At the HSE06-D3(BJ)//r2SCAN+rVV10 level, the reaction MoO2Cl2 → MoO2Cl* + Cl* (dissociative adsorption) on bare Ge(100), with buckled dimers (p(2×2)) (1.28 nm² cell) (remark: r2SCAN+rVV10 missed its lab check on barriers) shows an activation barrier from the adsorbed state of 0.24 eV, an ETS − E(separated reactants) of -1.41 eV and a reverse barrier height Eb,rev of 0.68 eV.
According to unimolecular rate theory on PBE0-D3(BJ), gaseous WF4 (10 Pa in 100 Pa of N2) (remark: the same calculation in ωB97M-V missed its lab check on main-group rates; the fastest channel needs a change of spin, so may be far slower) has a log10 of the upper limit to the total single-step unimolecular decomposition rate in s⁻¹ at 100 °C of -51.3, a log10 of the upper limit to the total single-step unimolecular decomposition rate in s⁻¹ at 200 °C of -37.0, a log10 of the upper limit to the total single-step unimolecular decomposition rate in s⁻¹ at 300 °C of -27.9 and a log10 of the upper limit to the total single-step unimolecular decomposition rate in s⁻¹ at 400 °C of -21.6.
At the r2SCAN + Landauer transport level, B at the (10-12)[1-210] symmetric tilt grain boundary in hcp Ru (interstitial, 5.84 solute atoms per nm²) (remark: this method missed its lab check on pure metals' clean boundaries; the solute changed the boundary's structure; may not be converged) shows a solute-induced increase in specific grain boundary resistance of 0.018 fΩ m², an area-specific resistance of 0.562 fΩ m², a mean electron reflectance of 49.5 % and a Landauer conductance divided by cross-sectional area of 0.8802 ×10¹⁵ S/m².
At the optB88-vdW//rev-vdW-DF2 level, the reaction cyclo[C(CH2CH3)CH2CH2CHCH]* → EtCpH* + H* on Rh(111) (EtCpH: 1-ethylcyclopentadiene) (remark: the same calculation in rev-vdW-DF2 missed its lab check) shows an activation barrier relative to the adsorbed reactant of 0.41 eV.
At the LAK on r2SCAN geometries level, a Ga atom (bonded to 6 O; 3.99 Å from the defect) at an O vacancy holding one H (charge -1; as H on metal; the missing O was bonded to 3 In and 1 Zn; nearest metals Zn at 1.9 Å, In at 2.2 Å, In at 2.2 Å, In at 2.8 Å and Zn at 3.5 Å) in non-crystalline In–Ga–Zn oxide with [In]:[Ga]:[Zn] = 2:1:1 (remark: such values missed their lab check; a learned potential made the glass; it may ionize in a larger cell; metals trap two of the electrons, and in HSE06 such forms are almost never as stable as charge +1; the sign means little, as η is near 1) shows a ⁷¹Ga quadrupole coupling C_Q (eQV_zz/h) of 6.4 MHz.
According to scalar-relativistic LDA, an isolated Y⁰–Tc⁰ atom pair (lowest state found, impact parameter b = 0, vs. Ecm) (remark: not checked against measurements) has a r_min(E = 1000 eV) of 0.659 Å and a r_min(E = 3000 eV) of 0.4695 Å.
According to r2SCAN+rVV10//rev-vdW-DF2, the dissociation step *SiICH2CHCH2 → *CH2CHCH2 + *SiI on the (100) facet of CoSi terminated by both Co and Si (remark: not checked against measurements; the slab's lower magnetic state isn't used) has a ΔrE for separately adsorbed species of 0.25 eV.
According to HSE06 (partly with r2SCAN force constants) + T-matrix and Boltzmann transport, W at the Ge position (W_Ge) in zinc-blende GeSi (ordered structure, neutral defect with 2 unpaired electrons, defect concentration 1×10²⁰ cm⁻³, T = 300 K, RTA) (remark: the same calculation in r2SCAN missed its lab check; leaves out scattering by the defect's spin or reorientation; from a small supercell, whose images affect the defect strongly; the real, disordered material conducts heat much less well) has a phonon frequency at 50% cumulative lattice thermal conductivity of 1.3 THz and a mean free path below which phonons carry 50% of the heat of 660 nm.
According to ωB97X-D3(BJ), the transition state of the gas-phase protolysis MoO2Cl2 + CH3OH → MoO2(CH3O)Cl + HCl (singlet path) has a magnitude of the imaginary wavenumber of 681 cm-1 and a Hirshfeld partial charge summed over the first reactant's atoms of -0.07 e.
At the r2SCAN on r2SCAN+rVV10 geometries level, a C atom (in C2H5; bonded to 2 H and C, and to Si of the surface) of reacted ZnEt2 (split into C2H5Zn (on Co and Si) and C2H5 (on Si)) on Si-terminated bare CoSi2(111) surface (outermost trilayer Si-Co-Si) (areal coverage of 0.91 per square nanometer) (remark: other products may be lower) shows a Bader charge on C in the ground state of -0.64 e, a QTAIM charge of C in the presence of the core hole, including the hole's charge of -1.34 e and a gain in QTAIM electron population of the adsorbate due to the core hole (exaggerates the charge transfer) of 0.49.
At the rev-vdW-DF2 level, the band of the Ge-Si stretch of SiH3 bonded to Ge (mixed with the motion of the slab's own bonds; one mode per cell) at the reacting site before the step SiH3* → SiH* + H2(g) (at two bonded surface atoms (Ge-SiH3 and Ge-H)) on otherwise hydrogen-terminated Si(110) surface (A_cell = 1.3 nm²) shows a band position (harmonic approximation) of 328 cm-1.
According to HSE06 on r2SCAN geometries, an In atom (bonded to 5 O; to 6 O without the defect; 2.57 Å from the defect) at an O vacancy (charge +2; the missing O was bonded to 1 In and 3 Zn; nearest metals Zn at 2.0 Å, Zn at 2.2 Å, Zn at 2.5 Å, In at 2.6 Å and Zn at 3.4 Å) in amorphous ternary oxide containing indium and zinc in a mole ratio of 1 to 1 (remark: such values missed their lab check, which had only other elements; a learned potential made the glass) has a ¹¹⁵In quadrupole coupling C_Q (eQV_zz/h) of 200 MHz.
According to scalar-relativistic ωB97M-V, an isolated Kr⁰–Zr⁰ atom pair (lowest-energy electronic solution found, vs. two non-interacting atoms) (remark: not checked against measurements) has an interaction energy ΔE_int at 1.3 Å of 62.82 eV, an interaction energy ΔE_int at 1.4 Å of 43.27 eV, an interaction energy ΔE_int at 1.5 Å of 30.02 eV, an interaction energy ΔE_int at 1.6 Å of 20.91 eV, an interaction energy ΔE_int at 1.8 Å of 10.15 eV and an interaction energy ΔE_int at 2 Å of 4.812 eV.
At the transition-state theory on optB88-vdW//r2SCAN+rVV10 level, the reaction C4H10N* + H2 → BuNH2 + H* at a full inhibitor layer of butylamine (bound by BuNH2 → C4H10N* + ½ H2; 6.1 per nm²) on pristine Cu(111) (1.48 nm² slab cell, gas phase at 10 Pa) (remark: r2SCAN+rVV10 missed its lab check on layers' densities and losses; a higher saddle may lie on the way; an unconfirmed saddle; the saddle may be that of another motion; with estimated vibrations) shows a log10 of the reverse rate constant in s⁻¹ at 250 °C of 2.4 and a log10 of the probability of reaction per gas-surface collision at 250 °C of -9.6.
At the r2SCAN+rVV10//rev-vdW-DF2 level, loss of a C atom from CHC* to the Al-terminated Al3Ti(110) surface, leaving CH* + C* (remark: not checked against measurements) shows a ΔrE for separately adsorbed species of 0.35 eV.
According to RPBE//r2SCAN+rVV10, the etch step *InCl2 + Cl2(g) → *InCl2-Cl + Cl (on 1 As and 1 In) (Cl2 splitting its Cl-Cl bond; once the site has reacted with 2 Cl2) on bare In0.5Ga0.5As(110) (1.46 nm² cell) (remark: not checked against measurements; a surface atom is also pulled from its site; the alloy is an ordered stand-in; the reacting atom has left the lattice) has a reaction energy referenced to the separated reactants of -1.47 eV.
According to ωB97M-V//PBE0-D3(BJ), the gas-phase reaction TiCp(OMe)3 + NH3 → TiCp(NH2)(OMe)2 + MeOH (remark: not checked against measurements; the barrier from the reactants' complex may be much higher) has a single-step enthalpy barrier at 298 K from separated reactants of 65.8 kJ/mol, a one-step Gibbs free energy barrier at 298 K and 1 bar relative to the separated reactants of 118 kJ/mol, a one-step Gibbs free energy barrier at 500 K and 1 bar relative to the separated reactants of 152 kJ/mol and a one-step Gibbs free energy barrier at 700 K and 1 bar relative to the separated reactants of 184 kJ/mol.
According to r2SCAN+rVV10 with HSE06 band edges, Ru at the Mo position (Ru_Mo) in 3R-MoS2 (R3m) (best-case growth conditions for incorporation, μ_Ru = -2.21 eV and μ_Mo = -2.97 eV with the elemental standard states as zero) (remark: a lower state may be missing; not checked against measurements) has a formation energy E_f of the defect with charge -1 for a Fermi level at the top of the valence band of 3.48 eV and a formation energy E_f of the defect with charge -2 for a Fermi level at the top of the valence band of 5.17 eV.
According to ωB97M-V//ωB97X-D3(BJ), the pre-reaction complex of the gas-phase oxidative addition MoCl4 + N2H4 → Mo(NH2)2Cl4 (triplet state) (remark: not checked against measurements) has a ΔH_298 with respect to the isolated reactants of -118.4 kJ/mol.
At the ωB97M-V//ωB97X-D3(BJ) level, gaseous RuOBr (name: bromooxoruthenium) (remark: not checked against measurements; a ground state's spin is unsure; lacks the spin-orbit correction) shows a vertical ionization energy of 9.54 eV.
At the rev-vdW-DF2 level, the reaction Cu(acac)2(g) + 7/2 [AlH(CH3)2]2(g) → CuAl(s) + Al(acac)(CH3)2(g) + AlH2(acac)(g) + 4 Al(CH3)3(g) + 5/2 H2(g) (acac: acetylacetonate) (remark: this method missed its lab check, putting depositions too far uphill) shows an electronic energy of reaction of -2.48 eV, a ΔG_rxn (200 °C, each gas at 1 bar) of -5.47 eV, a ΔG_rxn (300 °C, each gas at 1 bar) of -6.03 eV and a ΔG_rxn (400 °C, each gas at 1 bar) of -6.60 eV.
At the PBE0-D3(BJ)//ωB97X-D3(BJ) level, the gas-phase dissociation MgH(NMe2) → MgH + NMe2 (remark: not checked against measurements) shows a BDE at 0 K of 2.69 eV.
According to r2SCAN+rVV10, a surface N atom (bonded to 2 H and 2 Si; donating 2 H bonds to N; 1.4 Å below the adsorbate-free surface's top heavy atom) beside the adsorbed product of the step N-H* + MoF6 → N-MoF5* + HF on (0001) surface of β-Si3N4 with NH2 and NH coverages of 6.0 and 6.0 nm⁻² (areal coverage of 0.67 per square nanometer) (remark: the product may have lower forms) has a shortest N–H bond of 1.04 Å, a largest bonded N–H distance of 1.05 Å, a shortest N–Si bond of 1.81 Å, a largest bonded N–Si distance of 1.83 Å and a min. donated HB length (H···N) of 1.80 Å.
At the r2SCAN ΔSCF level, a Ga atom (neighbours O at 1.80, 1.89 and 1.90 Å; H at 1.58 Å; nearest metal In at 3.05 Å; 1.58 Å from the defect) at an O vacancy holding one H (charge +1; as H on metal; the missing O was bonded to 1 In, 2 Ga and 1 Zn; nearest metals Ga at 1.7 Å, In at 2.5 Å, Ga at 2.6 Å, Zn at 2.7 Å and Ga at 3.4 Å) in amorphous InGaZnO4 of low density (5.53 g/cm³) (remark: not checked against measurements; a learned potential made the glass; without the cell's charged background, about 0.2 eV higher per unit of positive charge) shows a Ga 2p XPS binding energy shift vs. the mean over Ga atoms in the defect-free film of -0.29 eV.
At the HSE06 level, Y on Ti's site in cubic SrTiO3 (Pm-3m) (remark: the host's gap is unsure; not checked against measurements) shows a (−/0) thermodynamic transition level above the valence band edge of 0.29 eV and a (−/0) thermodynamic transition level below the conduction band edge of 3.04 eV.
At the scalar-relativistic CCSD(T) level, an isolated P⁰–Zn⁰ atom pair (lowest-energy electronic solution found, vs. two non-interacting atoms) (remark: not checked against measurements) shows an interaction energy ΔE_int at 1.1 Å of 41.58 eV, an interaction energy ΔE_int at 1.2 Å of 27.55 eV, an interaction energy ΔE_int at 1.3 Å of 18.22 eV, an interaction energy ΔE_int at 1.4 Å of 11.89 eV, an interaction energy ΔE_int at 1.5 Å of 7.589 eV and an interaction energy ΔE_int at 1.6 Å of 4.704 eV.
According to LAK on r2SCAN geometries, an In atom (with a share of the trapped electrons; neighbours O at 2.13, 2.14, 2.35 and 2.55 Å; nearest metal In at 2.91 Å; 5.1 Å from the defect) at an O vacancy holding one H (charge -1; as H on metal; the missing O was bonded to 4 In; nearest metals In at 2.2 Å, In at 2.2 Å, In at 2.2 Å, In at 2.3 Å and In at 3.6 Å) in non-crystalline In–Ga–Zn oxide with [In]:[Ga]:[Zn] = 10:1:1 (remark: such values missed their lab check, which had only other elements; a learned potential made the glass; it may ionize in a larger cell; metals trap two of the electrons, and in HSE06 such forms are almost never as stable as charge +1) has a ¹¹⁵In quadrupole coupling C_Q (eQV_zz/h) of 366 MHz and an asymmetry ηQ of the quadrupole coupling tensor of 0.89.
According to RPBE//r2SCAN+rVV10, the reaction Hf(CH3)3* + F* → Hf vacancy + HfF(CH3)3(g) at a top Hf atom (originally bonded to 5 F and 1 O) on amorphous HfO2 with 6.7 F per nm² (1.19 nm² cell) (remark: not checked against measurements; one patch of a glass that a learned potential made; the surface is metastable, as it has a lower form) has an energy change on desorption of the etch product of 0.49 eV.
According to PBEsol on rescaled r2SCAN geometries, an isolated 0.54 nm thick (010) slab of TiSi (Pnma) ([001] transport, 3 ML slab, 300 K) (remark: not checked against measurements) has a ballistic conductance per unit width of 2.36 G₀/nm, a ballistic conductance per unit cross-sectional area of 0.338 ×10¹⁵ S/m², a ratio of ballistic conductance per cross-sectional area to that of the bulk of 1.38 and a σ/σ_bulk (same constant τ) of 1.00.
At the RPBE level, the Σ9 (111)/(-1-15)[1-10] asymmetric tilt grain boundary in fluorite NiSi2 (remark: not checked against measurements; a lower structure may exist) shows a separation energy of 1.62 J/m².
At the RPBE on r2SCAN+rVV10 geometries level, a wurtzite-phase AlN (0001) layer between two grounded C-terminated TiC (111) contacts (single-domain slab with 8 cation planes, TiC in the NaCl structure strained to fit it, atomically abrupt interfaces) (remark: the same calculation in HSE06 missed its lab check) shows an electron SBH at the interface on the tail side of the polarization vector of 1.08 eV, a conduction-band offset from the electrode Fermi level (P toward the interface) of 3.56 eV, an EF − EV at the interface that the polarisation points away from of 3.32 eV and a hole injection barrier at the electrode to which the polarization points of 0.84 eV.
According to PBE0-D3(BJ), the gas-phase reaction [SrH2]2 → 2 SrH2 (remark: not checked against measurements) has a dissociation enthalpy (T = 298 K) of 237.9 kJ/mol and an entropy of reaction at 298 K and 1 bar of 156 J/(mol K).